When CaLaMgAg (space group P4mm) is calculated with r2SCAN meta-GGA (remark: metallic, and in good metals electrons carry most of the heat), the PBEsol Wiedemann-Franz electronic thermal conductivity κ_el at 300 K is 15 W m-1 K-1, the B/G is 1.99, the speed of sound (longitudinal) is 3.67 km s⁻¹, the shear sound velocity is 2.01 km s⁻¹, the mean sound speed is 2.24 km s⁻¹, the θ_Debye is 218 K and the minimum lattice contribution to the thermal conductivity is 0.46 W m-1 K-1.

We ran r2SCAN shifted to the HSE06 gap on Ga₂CaSiO₆ (space group #15) and found that its long-wavelength refractive index is 1.70, its electronic contribution to the dielectric constant is 2.88, its refractive index n (λ = 589 nm) is 1.71, its long-wavelength Δn is 0.064, its optical birefringence at 589 nm is 0.067 and its Abbe number V_d is 53.